{"compound": "Li2Ni3TiO8", "space_group": "P212121", "method": "r2SCAN+U", "formation energy [eV per atom]": -1.73}
{"compound": "magnesium beryllium aluminum nitride (MgBe2AlN3)", "space_group": "#160", "method": "HSE06 hybrid DFT", "formation energy [eV per atom]": -1.16}
{"compound": "Sn5P12S5", "space_group": "P21", "method": "r2SCAN+rVV10", "formation energy [eV per atom]": -0.22}
{"compound": "strontium nickel oxide (SrNiO2)", "space_group": "#63", "method": "r2SCAN+U", "formation energy [eV per atom]": -2.01}
{"compound": "Gd5Ti2TaO14", "space_group": "P1", "method": "r2SCAN meta-GGA", "formation energy [eV per atom]": -3.60}
{"compound": "barium copper tin telluride (BaCu2SnTe4)", "space_group": "#40", "method": "r2SCAN+rVV10", "formation energy [eV per atom]": -0.63}
{"compound": "hafnium tin oxide (HfSnO3)", "space_group": "#160", "method": "r2SCAN meta-GGA", "formation energy [eV per atom]": -2.70}
{"compound": "MgGeN2", "space_group": "P41212", "method": "r2SCAN meta-GGA", "formation energy [eV per atom]": -0.70}
{"compound": "intermetallic Zr5Al", "space_group": "#187", "method": "r2SCAN meta-GGA", "formation energy [eV per atom]": -0.07}
{"compound": "yttrium tungsten nitride (YWN3)", "space_group": "#15", "method": "r2SCAN meta-GGA", "formation energy [eV per atom]": -1.21}
{"compound": "Bi4 Sb2 Te3", "space_group": "#164", "method": "r2SCAN+D4", "formation energy [eV per atom]": -0.12}
{"compound": "intermetallic Ra6Pt2TlBi", "space_group": "#174", "method": "r2SCAN+rVV10", "formation energy [eV per atom]": -0.69}
{"compound": "intermetallic KAu11Ga20", "space_group": "#99", "method": "r2SCAN+rVV10", "formation energy [eV per atom]": -0.21}
{"compound": "indium iridium sulfide (In7Ir9S24)", "space_group": "#12", "system": "no spin", "method": "r2SCAN+rVV10", "formation energy [eV per atom]": -0.60}
{"compound": "wurtzite lithium fluoride", "space_group": "#186", "method": "HSEsol", "formation energy [eV per atom]": -3.07, "experimental value": "LiF (Fm-3m): formation enthalpy = -617 kJ/mol, or -3.2 eV/atom (298 K)"}
{"compound": "scandium aluminum boride (ScAl2B6)", "space_group": "#191", "method": "r2SCAN meta-GGA", "formation energy [eV per atom]": -0.34}
{"compound": "potassium zinc telluride (K2Zn3Te4)", "space_group": "#72", "method": "r2SCAN+rVV10", "formation energy [eV per atom]": -0.79}
{"compound": "Th3P4-type La3Te4", "method": "r2SCAN+rVV10", "formation energy [eV per atom]": -1.87}
{"compound": "cesium potassium iron telluride (CsK2Fe8Te8)", "space_group": "#71", "method": "r2SCAN meta-GGA", "formation energy [eV per atom]": -0.42}
{"compound": "cadmium neptunium oxide (CdNpO4)", "space_group": "#65", "method": "r2SCAN+U", "formation energy [eV per atom]": -2.42}
{"compound": "intermetallic LiZrPtTl", "space_group": "#216", "method": "r2SCAN+rVV10", "formation energy [eV per atom]": -0.65}
{"compound": "Ba2Te7O16", "space_group": "C2", "method": "HSE06 hybrid DFT", "formation energy [eV per atom]": -1.30}
{"compound": "calcium lanthanum oxide (Ca3LaO4)", "space_group": "#214", "method": "r2SCAN meta-GGA", "formation energy [eV per atom]": -3.09}
{"compound": "HoHg3", "space_group": "P63/mmc", "method": "r2SCAN meta-GGA", "formation energy [eV per atom]": -0.41}
{"compound": "thulium oxyiodide", "space_group": "#129", "method": "r2SCAN+D4", "formation energy [eV per atom]": -3.08}
{"compound": "niobium vanadium oxide (Nb2V4O9)", "space_group": "#165", "method": "r2SCAN+U", "formation energy [eV per atom]": -2.61}
{"compound": "intermetallic Cu5Be5Zn2", "space_group": "#99", "method": "r2SCAN meta-GGA", "formation energy [eV per atom]": -0.08}
{"compound": "intermetallic La2Ir3Al", "space_group": "#166", "method": "r2SCAN meta-GGA", "formation energy [eV per atom]": -0.87}
{"compound": "Mg3MoAs2S2", "space_group": "P63/mmc", "method": "r2SCAN meta-GGA", "formation energy [eV per atom]": -1.05}
{"compound": "iron silicide (Fe7Si3)", "space_group": "#166", "method": "r2SCAN meta-GGA", "formation energy [eV per atom]": -0.19}
{"compound": "scheelite-type BaWO4", "space_group": "I41/a", "method": "r2SCANh", "formation energy [eV per atom]": -2.86, "experimental value": "formation enthalpy = -407.7 kcal/mol (298 K)"}
{"compound": "Li4Rh", "space_group": "I4/m", "method": "DFT (PBEsol)", "formation energy [eV per atom]": -0.01}